amorphous InGaZnO4, O atom (neighbours Ga at 1.82 Å (which has 4 O), Zn at 1.97 Å (3 O), In at 2.09 Å (5 O); 2.41 Å from the defect) at an O vacancy (charge 0; the missing O was bonded to 1 In, 1 Ga and 1 Zn; nearest metals Zn at 1.7 Å, Ga at 1.7 Å, In at 2.5 Å, Ga at 2.6 Å and In at 2.9 Å) by r²SCAN with a full core hole (remark: such values missed their lab check; a learned potential made the glass; includes a lasting rearrangement of the glass) → O K-edge onset energy relative to that of the same atom in the defect-free cell -0.32 eV, O K-edge NEXAFS centroid shift referenced to the same atom without the defect 0.23 eV